With rev-vdW-DF2//r²SCAN+rVV10, we obtain for an inhibitor layer of phenylphosphonic acid (bound by PhPO3H2 + OH* → PC6H5O3* + H* + H2O) on amorphous HfO2 with 6.7 OH per nm² (1.19 nm² cell) (remark: r2SCAN+rVV10 missed its lab check on layers' densities and losses; one patch of a glass that a learned potential made; the first product reacted further) a mean reaction energy of the molecules added between 0 and 0.8 per nm² of -1.65 eV, a mean reaction energy of the molecules added between 0.8 and 1.7 per nm² of -1.69 eV, a mean reaction energy of the molecules added between 1.7 and 2.5 per nm² of -1.78 eV, a mean reaction energy of the molecules added between 2.5 and 3.3 per nm² of -0.85 eV and a mean reaction energy of the molecules added between 3.3 and 4.2 per nm² of 0.06 eV.

Calculations on Fe at the Ga position in GaP with r2SCAN yield a Q_Bader(Fe), q = 0 of 0.94 e, a Q_Bader(Fe), q = -1 of 0.79 e and a Q_Bader(Fe), q = -2 of 0.55 e.

With r2SCAN, we obtain for an O vacancy with added 2 H near the interface of amorphous Al2O3 on amorphous InGaZn4O7 (6.4 Å into the amorphous InGaZn4O7 from interface 1) (remark: one site in one model; shallow levels aren't counted; the passivant doesn't stay bonded at the defect; a nearby site is lower; a lower state of another sort isn't counted; includes a wider rearrangement of the stack) a stable charge state at the VBM of amorphous InGaZn4O7 of 4 e and a thermodynamically stable charge state for E_F at the a-InGaZn4O7 CBM of 2 e.

With LDA, we obtain for O-deficient, B-doped monoclinic HfO2 (P21/c), 6.25% of cation sites holding B and 1.56% of O sites empty for charge neutrality (0 GPa, Hf30B2O63 quasirandom supercell, single configuration) an ε_r^S (static, mean) of 16.3, a smallest eigenvalue of the static ε_r tensor at zero strain change of 14.2, an intermediate principal low-frequency dielectric constant at constant strain, ionic plus electronic of 16.7 and a largest principal static relative permittivity ε^S of 18.0.